{"compound": "GeS2 glass", "system": "one Xe atom, at the limiting aperture of a single model cell, centered 2.1 Å from the closest atom of the undeformed glass, with a nearest contact of 3.35 Å from diffusant Xe to network S", "method": "r2SCAN+rVV10", "remark": "a learned potential made the glass; bonds of the glass change; the top is approximate, as no saddle converged", "hop distance over the barrier [Å]": 4.2, "maximum displacement of any glass atom between the initial and final states of the hop [Å]": 0.5, "single-hop migration barrier from the shallower site (coarser settings) [eV]": 0.35, "single-hop migration barrier from the deeper site (coarser settings) [eV]": 0.59}
{"compound": "Ga2O3 glass", "system": "one N2 molecule, at one cell's bottleneck, in a ring of 6 Ga and 6 O atoms, centred 1.16 Å from the nearest atom of the undisturbed glass, closest contact N to O 2.31 Å", "method": "r2SCAN+rVV10", "remark": "a learned potential made the glass; bonds of the glass change; for the intact gas, which may also react with the glass; a lower path may be missing", "hop distance over the barrier [Å]": 5.8, "maximum displacement of any glass atom between the initial and final states of the hop [Å]": 0.6, "single-hop migration barrier from the shallower site (coarser settings) [eV]": 2.64, "single-hop migration barrier from the deeper site (coarser settings) [eV]": 3.93}
{"compound": "As2Se3 glass", "system": "one CO molecule, at the limiting aperture of a single model cell, centered 2.27 Å from the closest atom of the undeformed glass, with a nearest contact of 2.84 Å from diffusant C to network As", "method": "r2SCAN+rVV10", "remark": "a learned potential made the glass; one of the path's saddles is unconfirmed, so the barrier may be too low; a lower path may be missing", "hop distance over the barrier [Å]": 3.3, "maximum displacement of any glass atom between the initial and final states of the hop [Å]": 0.8, "single-hop migration barrier from the shallower site (coarser settings) [eV]": 0.05, "single-hop migration barrier from the deeper site (coarser settings) [eV]": 0.16}
{"compound": "Hf2Si2O5N2 glass", "system": "one N2 molecule, at one cell's bottleneck, in a ring of 4 Hf, 2 Si, 1 N and 5 O atoms, centred 1.08 Å from the nearest atom of the undisturbed glass, closest contact N to O 2.35 Å", "method": "r2SCAN+rVV10", "remark": "a learned potential made the glass; bonds of the glass change; for the intact gas, which may also react with the glass; the barrier is only a lower bound for its path", "hop distance over the barrier [Å]": 2.3, "maximum displacement of any glass atom between the initial and final states of the hop [Å]": 1.8, "single-hop migration barrier from the shallower site (coarser settings) [eV]": 0.07, "single-hop migration barrier from the deeper site (coarser settings) [eV]": 3.82}
{"compound": "In2O3 glass", "system": "one H2 molecule, at one cell's bottleneck, in a ring of 4 In and 4 O atoms, centred 1.74 Å from the nearest atom of the undisturbed glass, closest contact H to O 1.67 Å", "method": "r2SCAN+rVV10", "remark": "a learned potential made the glass; bonds of the glass change; for the intact gas, which may also react with the glass", "hop distance over the barrier [Å]": 3.1, "maximum displacement of any glass atom between the initial and final states of the hop [Å]": 0.6, "single-hop migration barrier from the shallower site (coarser settings) [eV]": 0.77, "single-hop migration barrier from the deeper site (coarser settings) [eV]": 0.92}
{"compound": "Na2Si2O5 glass", "system": "one triplet O2 molecule, at one cell's bottleneck, in a ring of 2 Na, 5 Si and 7 O atoms, centred 2.02 Å from the nearest atom of the undisturbed glass, closest contact O to O 2.37 Å", "method": "r2SCAN+rVV10", "remark": "a learned potential made the glass; bonds of the glass change; the search can miss sites where the gas takes an electron or reacts; a lower path may be missing", "hop distance over the barrier [Å]": 4.7, "maximum displacement of any glass atom between the initial and final states of the hop [Å]": 1.0, "single-hop migration barrier from the shallower site (coarser settings) [eV]": 0.20, "single-hop migration barrier from the deeper site (coarser settings) [eV]": 1.47}
{"compound": "Y2Si2O7 glass", "system": "one H2O molecule, at one cell's bottleneck, in a ring of 3 Y, 3 Si and 6 O atoms, centred 1.95 Å from the nearest atom of the undisturbed glass, closest contact H to O 1.47 Å", "method": "r2SCAN+rVV10", "remark": "a learned potential made the glass; for the intact gas, which may also react with the glass; a lower path may be missing", "hop distance over the barrier [Å]": 3.4, "maximum displacement of any glass atom between the initial and final states of the hop [Å]": 0.5, "single-hop migration barrier from the shallower site (coarser settings) [eV]": 1.05, "single-hop migration barrier from the deeper site (coarser settings) [eV]": 1.70}
{"compound": "GeSe2 glass", "system": "one HCl molecule, at the limiting aperture of a single model cell, centered 2.19 Å from the closest atom of the undeformed glass, with a nearest contact of 2.04 Å from diffusant H to network Se", "method": "r2SCAN+rVV10", "remark": "a learned potential made the glass", "hop distance over the barrier [Å]": 5.2, "maximum displacement of any glass atom between the initial and final states of the hop [Å]": 1.4, "single-hop migration barrier from the shallower site (coarser settings) [eV]": 0.02, "single-hop migration barrier from the deeper site (coarser settings) [eV]": 0.79}
{"compound": "Ta3N5 glass", "system": "one He atom, at one cell's bottleneck, in a ring of 4 Ta and 4 N atoms, centred 1.82 Å from the nearest atom of the undisturbed glass, closest contact He to N 2.04 Å", "method": "r2SCAN+rVV10", "remark": "a learned potential made the glass", "hop distance over the barrier [Å]": 5.9, "maximum displacement of any glass atom between the initial and final states of the hop [Å]": 0.1, "single-hop migration barrier from the shallower site (coarser settings) [eV]": 1.19, "single-hop migration barrier from the deeper site (coarser settings) [eV]": 1.53}
{"compound": "HfAl2O5 glass", "system": "one N2 molecule, at one cell's bottleneck, in a ring of 3 Al, 1 Hf and 4 O atoms, centred 1.99 Å from the nearest atom of the undisturbed glass, closest contact N to O 2.11 Å", "method": "r2SCAN+rVV10", "remark": "a learned potential made the glass; bonds of the glass change; for the intact gas, which may also react with the glass; the gas is partly an ion, which semilocal DFT favours; a lower path may be missing", "hop distance over the barrier [Å]": 4.3, "maximum displacement of any glass atom between the initial and final states of the hop [Å]": 0.8, "single-hop migration barrier from the shallower site (coarser settings) [eV]": 2.60, "single-hop migration barrier from the deeper site (coarser settings) [eV]": 3.23}
{"compound": "TiSi2O6 glass", "system": "one N2 molecule, at one cell's bottleneck, in a ring of 3 Ti, 4 Si and 7 O atoms, centred 2.21 Å from the nearest atom of the undisturbed glass, closest contact N to O 2.49 Å", "method": "r2SCAN+rVV10", "remark": "a learned potential made the glass", "hop distance over the barrier [Å]": 6.2, "maximum displacement of any glass atom between the initial and final states of the hop [Å]": 0.7, "single-hop migration barrier from the shallower site (coarser settings) [eV]": 0.82, "single-hop migration barrier from the deeper site (coarser settings) [eV]": 0.95}